Simulation summary

elemental ruthenium (Ru) [P63/mmc, no. 194], foreign Mn atom on the (0001) crystal face, unreconstructed, with the B step (close-packed, with a triangular microfacet), on the vicinal (01-19) surface with terraces 10.5 Å wide on average, between A and B steps in turn, one Mn per 8.1 Å of step, with Mn in place of a top-layer Ru atom at the step's foot by DFT (PBEsol) (remark: converged only to about 0.04 eV) => change in work function (Φ − Φ_clean) 0.00 eV
rhombohedral LaAlO3 [R-3c], Ce on Al's site by HSE06 hybrid DFT => minimum Ce–O interatomic distance in charge state +1 2.11 Å, Ce off-site displacement, q = +1 0.00 Å, minimum Ce–O interatomic distance in charge state 0 2.18 Å, Ce off-site displacement, q = 0 0.00 Å
magnesium monoxide (MgO), defect pair of scandium substituting for magnesium and titanium substituting for magnesium (Sc(Mg)–Ti(Mg)), charge 0, spin 3/2, about C2v symmetry, nucleus: Ti with 6 O at 2.17 to 2.23 Å, part of the defect and with the most spin by PBEsol on HSE06 geometries (remark: transition-metal guests' couplings missed their lab check; the orbital term is left out, and may be large) => axial component of the ⁴⁷Ti hyperfine tensor, (A∥ − a_iso)/2 -0.86 MHz
OH-terminated α-cristobalite SiO2(101) with 4.9 OH nm⁻² as single silanols, reaction O-H* + Si2Cl6 + NMe3 → O-Si(SiCl3)Cl2* + NMe3·HCl (first ligand exchange; SiCl3 = trichlorosilyl), 1.63 nm² cell by r²SCAN+rVV10 (remark: this method missed its lab check on barriers; a higher saddle may lie on the way; other bonds change too; the relay never takes the proton) => activation energy (from an intermediate) 1.31 eV, E(TS) − E(separated reactants) -0.94 eV, reverse barrier from the adsorbed products 1.79 eV, overall energy barrier including desorption (largest rise from any state to a subsequent one) 1.41 eV
amorphous In-Zn-O with In:Zn = 5:1, O atom (bonded to 3 In; 3.30 Å from the defect) at interstitial H (charge +1; as a hydroxyl; nearest metals In at 2.7 Å, Zn at 2.7 Å, In at 2.8 Å, In at 2.9 Å and In at 3.2 Å) by LAK on r²SCAN geometries (remark: such values missed their lab check; a learned potential made the glass; includes a lasting rearrangement of the glass) => ¹⁷O quadrupolar coupling constant C_Q 4.35 MHz
outward diffusion of O at the N-terminated ε-TaN(10-11) surface, the most weakly bound atom of an adsorbed layer of 4.8 O atoms/nm² (4 per cell), with the others left on the surface, from its most stable site up to 2.15 Å deep to that on the surface by RPBE on rescaled rev-vdW-DF2 geometries (remark: not checked against measurements; metastable, as a structure with another adatom moved lies lower; the saddle leads to a state with a displaced host atom; the saddle leads to a state with another adatom moved; not the effective barrier, as the route passes a lower minimum that would trap the atom) => E_TS − E_IS without zero-point energy 1.15 eV
amorphous Ga-Zn-O with Ga:Zn = 2:1, O atom (bonded to 3 Ga; 3.35 Å from the defect) at an O vacancy (charge +2; the missing O was bonded to 2 Ga and 1 Zn; nearest metals Zn at 2.4 Å, Ga at 2.5 Å, Ga at 2.8 Å, Ga at 2.9 Å and Zn at 3.3 Å) by r2SCAN meta-GGA (remark: such values missed their lab check; a learned potential made the glass) => ¹⁷O quadrupolar coupling constant C_Q 5.36 MHz, EFG asymmetry parameter η 0.27
bare (111)-oriented iridium surface, surface Ir atom (bonded to 9 Ir, and to N of the adsorbate; 0.1 Å above the adsorbate-free surface's top heavy atom; one of 2 alike) beside the adsorbed product of the step NH2* → NH* + H* (earlier: NH2 is adsorbed alone), coverage 0.98 per nm² by r²SCAN on r²SCAN+rVV10 geometries (remark: the product may have lower forms) => Q_Bader of Ir (ground state) 0.15 e, Bader charge on Ir in the core-hole state, including the charge of the hole -0.01 e